DFT results

[PBE+D3(BJ)] Mo3 Re1 S4 Te4 (space group #6): average distance between Mo and its 2 nearest neighbours = 2.407 Å